Calculated properties

Within HSE06@PBE, hexagonal GST225 (remark: doubtful: the k-points may have missed a band edge, or a crossing of bands) is found to have a computed band gap of 0.46 eV. Experimentally, it has an optical gap of 0.5 eV (hexagonal). TiMo (Cmmm) (+2.4% shear strain between [100] and [010]) was studied in EAM (force field) (remark: doubtful: it relaxed to a cell whose proportions differ from the given one's by over 8%), where its softest optical mode frequency at q = 0 (negative if unstable) equals 114.9 cm-1.